DFT results

Compound  Space group  Case  Theory  Result
TaNi2ScO6  R3, rhombohedral  -  PBEsol  calculated smallest direct gap 1.134 eV
CsBrF2  R-3m, rhombohedral  -  r2SCAN  lowest zone-center optical phonon frequency (negative if imaginary) 51.83 cm-1
ZnCe3N  P4/mmm, tetragonal  on the lattice of La3ZnN  PBEsol  calculated electronic band gap 0.00 eV
CIN  R3m, rhombohedral  at 4 GPa  LDA  electron effective mass m* 0.50 m0